Calculated properties

Compound	System	Theory	Remark	Oxygen K-edge absorption peak energy (5th of 5 peaks) [eV]
non-crystalline InGaZnO4 formed by cooling at 270 kelvin per picosecond	O atom (neighbours Zn at 1.85 Å (which has 4 O), Zn at 1.92 Å (4 O), In at 2.08 Å (6 O)), quenched sample no. 2, free of defects, convolved with a 1 eV broadening function, energies calibrated on the observed peak of ZnO	r2SCAN with half a core hole	such values missed their lab check; a learned potential made the glass	544.4